Crystal & Symmetry & System & Functional & Energy of formation [eV/atom] & measured \\
\hline
BaNiN & Pnma & - & r2SCAN & -0.59 & - \\
monoclinic Mg$_{2}$InC & No. 12 & - & r2SCAN & -0.01 & - \\
orthorhombic SrFeSi$_{2}$O$_{6}$ & No. 20 & - & r²SCAN+U & -2.90 & - \\
inverse trirutile Cr$_{2}$WO$_{6}$ & - & - & r²SCAN+U & -2.32 & - \\
Co3TiS5 & P21/c & no spin & r²SCAN+rVV10 & -0.79 & - \\
BeAl2Ge2As4 & R-3m & - & r²SCAN+rVV10 & -0.06 & - \\
orthorhombic La$_{4}$Co$_{4}$Tl & No. 36 & - & r2SCAN & -0.15 & - \\
tetragonal Ni$_{3}$BiN & No. 129 & - & r²SCAN+rVV10 & -0.01 & - \\
La2NiSi & Amm2 & - & r2SCAN & -0.57 & - \\
trigonal Ni$_{2}$NbSi & No. 164 & - & r2SCAN & -0.55 & - \\
monoclinic P$_{12}$O$_{25}$ & No. 11 & - & r²SCAN+rVV10 & -2.04 & - \\
Cu4WO5 & Cm & - & r2SCAN & -1.20 & - \\
trigonal ErFeZn$_{2}$ & No. 164 & - & r2SCAN & -0.29 & - \\
orthorhombic ScAg$_{2}$Sn & No. 62 & - & r2SCAN & -0.17 & - \\
monoclinic MnPdGe$_{2}$ & No. 11 & - & r2SCAN & -0.27 & - \\
cubic Tl$_{2}$SnCl$_{6}$ & No. 225 & - & r2SCAN & -1.25 & - \\
monoclinic HgPd$_{3}$Te$_{4}$ & No. 12 & - & r²SCAN+rVV10 & -0.26 & - \\
Co3MoN4 & P-43m & - & PBEsol & -0.14 & - \\
tetragonal Cu$_{9}$Ta$_{10}$F$_{60}$ & No. 87 & - & r²SCAN+U & -2.97 & - \\
monoclinic VSb$_{3}$S$_{6}$ & No. 12 & - & r²SCAN+rVV10 & -0.53 & - \\
triclinic Cu$_{2}$Ga$_{2}$TaSe$_{5}$ & No. 1 & - & r²SCAN+rVV10 & -0.54 & - \\
Mn2NiGa & P4/nmm & - & r2SCAN & -0.28 & - \\
orthorhombic Cr$_{2}$Sn$_{2}$S$_{5}$ & No. 63 & - & r²SCAN+rVV10 & -0.69 & - \\
BaAl2O4 & Pmmn & - & r2SCAN & -3.19 & BaAl2O4 (hexagonal, P63): formation enthalpy -2324.2 kJ/mol, or -3.4412 eV/atom (298 K) \\